DFT results

cubic K$_{2}$CoF$_{6}$ (space group Fm$\bar{3}$m) was studied in DFT-HSE06 (remark: doubtful: the run may have ended in a false, metastable or unconverged electronic or spin state), where its net magnetization equals 0.11 Bohr magnetons per atom.

Within rVV10, a 2D form of monoclinic NbCr$_{2}$Se$_{6}$ (space group C2/m) (1 layer) is found to have a net magnetization of 0.56 Bohr magnetons per atom.

Within DFT-r2SCAN, Lu6IrO12 (space group R-3) is found to have a net magnetization of 0.16 Bohr magnetons per atom.

The (001) surface of VSi2O6 (space group C2/c) (7.5 Å film) was studied in DFT-PBEsol, where its net magnetization equals 0.11 Bohr magnetons per atom.

Cu2SnSiF12 (space group P-1) was studied in B3PW91, where its net magnetization equals 0.12 Bohr magnetons per atom.

A (0001) film of CoNi2 (about 12 Å thick ({111} on the underlying cubic axes), with Fe for the outermost Ni) was studied in DFT (LDA), where its net magnetization equals 1.54 Bohr magnetons per atom.

orthorhombic CrRu$_{3}$Al$_{2}$ (space group Cmmm) was studied in WC, where its net magnetization equals 0.15 Bohr magnetons per atom.

Within vdW-DF-C09, tetragonal Co$_{4}$Ni (space group I4/m) is found to have a net magnetization of 1.39 Bohr magnetons per atom.

SrMnZrN3 (space group P21/m) was studied in vdW-DF2, where its net magnetization equals 0.26 Bohr magnetons per atom.

MgZn2-type GdOs$_{2}$ was studied in DFT-PBEsol, where its net magnetization equals 2.30 Bohr magnetons per atom. In experiments on GdOs2 (P63/mmc), the saturation moment per atom is 2.24 μB.

Within PBEsol+SOC, a (100) slab of tetragonal Fe$_{2}$PdNi$_{2}$ (space group P4/mbm) (6.7 Å film) is found to have a net magnetization of 1.53 Bohr magnetons per atom.

Within HSEsol, a (010) slab of orthorhombic NiV$_{2}$O$_{6}$ (space group Amm2) (10.7 Å film) is found to have a net magnetization of 0.22 Bohr magnetons per atom.

A (110) slab of tetragonal Pt$_{2}$Ni$_{3}$ (space group I4/mmm) (7.6 Å film) was studied in DFT-HSE06 (remark: doubtful: the cells may be in different spin or electronic states, so their differences needn't come from the stated change), where its net magnetization equals 0.75 Bohr magnetons per atom.

Within DFT-PBEsol, a (100)-cut slab of TiFePt$_{2}$ (about 8 Å thick ({110} on the underlying tetragonal axes), with Mn for the outermost Fe) (remark: doubtful) is found to have a net magnetization of 0.71 Bohr magnetons per atom.

Within DFT-HSE06, tetragonal RhNi$_{3}$ (space group I4/mmm) (remark: doubtful: the cells may be in different spin or electronic states, so their differences needn't come from the stated change) is found to have a net magnetization of 0.97 Bohr magnetons per atom.

Within vdW-DF2, MnAu8Cu2 (space group C2/m) is found to have a net magnetization of 0.36 Bohr magnetons per atom.

A (110) slab of tetragonal VSnO$_{4}$ (space group I4$_{1}$md) (6.9 Å film) was studied in GAM, where its net magnetization equals 0.16 Bohr magnetons per atom.

Within DFT-r2SCAN, a (100) slab of tetragonal Fe$_{4}$Pd$_{4}$Ni$_{5}$ (space group I4/m) (4.7 Å film) is found to have a net magnetization of 1.38 Bohr magnetons per atom.

The (100) surface of Fe3Al4 (space group I4/mmm) (5.9 Å film) was studied in DFT-HSE06 (remark: doubtful: the cells may be in different spin or electronic states, so their differences needn't come from the stated change), where its net magnetization equals 1.10 Bohr magnetons per atom.

Within DFT-PBEsol, the (110) surface of Ir2CoPt (space group P4mm) (7.6 Å film) (remark: doubtful) is found to have a net magnetization of 0.43 Bohr magnetons per atom.

Within AM05, a (110) slab of orthorhombic Co$_{4}$PdNi (space group Amm2) (5.4 Å film) is found to have a net magnetization of 1.33 Bohr magnetons per atom.

Within DFT-PBEsol, a (110) slab of cubic TiVFeCo (space group F$\bar{4}$3m) (6.1 Å film) is found to have a net magnetization of 0.04 Bohr magnetons per atom.

A (100) slab of orthorhombic Co$_{2}$Pt (space group Pnma) (7.7 Å film) was studied in HSE03 (remark: doubtful: the cells may be in different spin or electronic states, so their differences needn't come from the stated change), where its net magnetization equals 1.54 Bohr magnetons per atom.

A (010) slab of orthorhombic Na$_{2}$AuCoO$_{4}$ (space group Amm2) (9.0 Å film) was studied in DFT-r2SCAN (remark: not the ground state), where its net magnetization equals 0.25 Bohr magnetons per atom.

tetragonal GdZnAsO (space group P4/nmm) was studied in HSEsol, where its net magnetization equals 1.75 Bohr magnetons per atom.

monoclinic Co$_{3}$PtNi$_{2}$ (space group C2/m) was studied in DFT-r2SCAN, where its net magnetization equals 1.24 Bohr magnetons per atom.

Within DFT-HSE06, a (101) film of ZrCo2Ni4 (about 11 Å thick (on the ordered crystal's own axes), with Au for the outermost Ni) is found to have a net magnetization of 0.67 Bohr magnetons per atom.

Within HISS, the (010) surface of Cs4RuO4 (space group C2/m) (13.2 Å film) is found to have a net magnetization of 0.22 Bohr magnetons per atom.

Within DFT-PBEsol, orthorhombic HfNbTi$_{2}$O$_{8}$ (space group Cmmm) is found to have a net magnetization of 0.06 Bohr magnetons per atom.

Within DFT-r2SCAN, a (001) slab of monoclinic Zr$_{2}$VN$_{2}$ (space group C2/m) (11.0 Å film) is found to have a net magnetization of 0.29 Bohr magnetons per atom.

Within PBEsol+SOC, a (110) slab of cubic RuCoGaGe (space group F$\bar{4}$3m) (4.2 Å film) (remark: doubtful) is found to have a net magnetization of 0.26 Bohr magnetons per atom.

The (110) surface of Mn2CoZn (space group P4mm) (4.0 Å film) was studied in HISS, where its net magnetization equals 2.52 Bohr magnetons per atom.